Calculated properties

r2SCAN+rVV10 gives the VTe2/ML MoTe2 junction a work per unit area to rigidly separate the interface of 0.330 J m-2, an interlayer spacing at the contact of 3.60 Å, a WF of the contact of 4.82 eV and a vacuum level shift on adding the 2D layer of -0.137 eV.
r2SCAN+rVV10 gives monolayer HfS2 on Tl(0001) a work per unit area to rigidly separate the interface of 0.553 J m-2, an interlayer spacing at the contact of 2.94 Å, a WF of the contact of 3.58 eV and a vacuum level shift on adding the 2D layer of 1.46 eV.
r2SCAN+rVV10 predicts that monolayer MoTe2 on Bi(0001) has a work per unit area to rigidly separate the interface of 0.302 J m-2, an interlayer spacing at the contact of 3.43 Å, a WF of the contact of 4.22 eV and a vacuum level shift on adding the 2D layer of -0.195 eV.
r2SCAN+rVV10 gives the Rh(100)/ML WSSe (S side down) junction a work per unit area to rigidly separate the interface of 1.48 J m-2, an interlayer spacing at the contact of 2.17 Å, a WF of the contact of 5.20 eV and a vacuum level shift on adding the 2D layer of -1.12 eV.
r2SCAN+rVV10 predicts that monolayer MoTe2 on PdTe2 has a work per unit area to rigidly separate the interface of 0.287 J m-2, an interlayer spacing at the contact of 3.65 Å, a WF of the contact of 4.80 eV and a vacuum level shift on adding the 2D layer of -0.257 eV.
r2SCAN+rVV10 gives the Tl(0001)/ML Bi2Te3 junction a work per unit area to rigidly separate the interface of 0.471 J m-2, an interlayer spacing at the contact of 3.09 Å, a WF of the contact of 3.61 eV and a vacuum level shift on adding the 2D layer of 0.583 eV.
r2SCAN+rVV10 predicts that the 1T-TaSe2/ML WSe2 junction has a work per unit area to rigidly separate the interface of 0.301 J m-2, an interlayer spacing at the contact of 3.43 Å and a WF of the contact of 4.84 eV.
r2SCAN+rVV10 predicts that the ZrSiSe/ML HfS2 junction has a work per unit area to rigidly separate the interface of 0.261 J m-2, an interlayer spacing at the contact of 3.32 Å, a WF of the contact of 4.89 eV and a vacuum level shift on adding the 2D layer of 0.272 eV.
r2SCAN+rVV10 predicts that the Nb2CS2/ML GaTe junction has a work per unit area to rigidly separate the interface of 0.272 J m-2, an interlayer spacing at the contact of 3.45 Å, a WF of the contact of 5.94 eV and a vacuum level shift on adding the 2D layer of -0.678 eV.
r2SCAN+rVV10 predicts that the NiSi2(111)/ML ZrS2 junction has a work per unit area to rigidly separate the interface of 1.04 J m-2, an interlayer spacing at the contact of 2.33 Å, a WF of the contact of 4.52 eV and a vacuum level shift on adding the 2D layer of 0.781 eV.
r2SCAN+rVV10 predicts that the RhTe2/ML BiOCl junction has a work per unit area to rigidly separate the interface of 0.231 J m-2, an interlayer spacing at the contact of 3.35 Å, a WF of the contact of 5.17 eV and a vacuum level shift on adding the 2D layer of -0.0756 eV.
r2SCAN+rVV10 gives the Os(0001)/ML ZrS2 junction a work per unit area to rigidly separate the interface of 1.70 J m-2, an interlayer spacing at the contact of 2.22 Å, a WF of the contact of 5.39 eV and a vacuum level shift on adding the 2D layer of -0.0777 eV.
r2SCAN+rVV10 predicts that monolayer MoTe2 on RuAl(110) has a work per unit area to rigidly separate the interface of 1.65 J m-2, an interlayer spacing at the contact of 2.58 Å, a WF of the contact of 4.85 eV and a vacuum level shift on adding the 2D layer of -0.563 eV.
r2SCAN+rVV10 predicts that the W(110)/ML α-In2Se3 (tetrahedral In down) junction (remark: the sheet didn't stay whole) has a work per unit area to rigidly separate the interface of 5.00 J m-2, an interlayer spacing at the contact of 2.00 Å, a WF of the contact of 4.99 eV and a vacuum level shift on adding the 2D layer of 0.500 eV.
r2SCAN+rVV10 gives the Hf(0001)/ML ZrS2 junction (remark: the sheet didn't stay whole) a work per unit area to rigidly separate the interface of 2.88 J m-2, an interlayer spacing at the contact of 1.99 Å, a WF of the contact of 4.56 eV and a vacuum level shift on adding the 2D layer of 0.650 eV.
r2SCAN+rVV10 gives the PdBi2/ML WSi2N4 junction a work per unit area to rigidly separate the interface of 0.306 J m-2, an interlayer spacing at the contact of 3.62 Å, a WF of the contact of 3.85 eV and a vacuum level shift on adding the 2D layer of -0.268 eV.
r2SCAN+rVV10 gives monolayer MoTe2 on Ru(10-11) a work per unit area to rigidly separate the interface of 1.76 J m-2, an interlayer spacing at the contact of 2.29 Å, a WF of the contact of 5.06 eV and a vacuum level shift on adding the 2D layer of -0.657 eV.
r2SCAN+rVV10 predicts that the In(101)/ML GaTe junction has a work per unit area to rigidly separate the interface of 0.337 J m-2, an interlayer spacing at the contact of 3.41 Å, a WF of the contact of 3.90 eV and a vacuum level shift on adding the 2D layer of 0.0328 eV.
r2SCAN+rVV10 gives the NbS2/ML MoSSe (Se side down) junction a work per unit area to rigidly separate the interface of 0.342 J m-2, an interlayer spacing at the contact of 3.29 Å, a WF of the contact of 6.29 eV and a vacuum level shift on adding the 2D layer of -0.136 eV.
r2SCAN+rVV10 gives monolayer MoS2 on Ta(110) (remark: the sheet didn't stay whole) a work per unit area to rigidly separate the interface of 2.52 J m-2, an interlayer spacing at the contact of 1.96 Å, a WF of the contact of 4.93 eV and a vacuum level shift on adding the 2D layer of 0.0169 eV.
r2SCAN+rVV10 predicts that the Au(111)/ML SnO junction has a work per unit area to rigidly separate the interface of 1.07 J m-2, an interlayer spacing at the contact of 2.38 Å, a WF of the contact of 5.17 eV and a vacuum level shift on adding the 2D layer of -1.49 eV.
r2SCAN+rVV10 gives monolayer phosphorene on IrO2(110) (remark: the sheet didn't stay whole) a work per unit area to rigidly separate the interface of 2.29 J m-2, an interlayer spacing at the contact of 1.37 Å, a WF of the contact of 6.00 eV and a vacuum level shift on adding the 2D layer of -1.62 eV.
r2SCAN+rVV10 predicts that the Cu(111)/ML α-In2Se3 (tetrahedral In down) junction has a work per unit area to rigidly separate the interface of 0.646 J m-2, an interlayer spacing at the contact of 2.47 Å, a WF of the contact of 5.06 eV and a vacuum level shift on adding the 2D layer of 0.571 eV.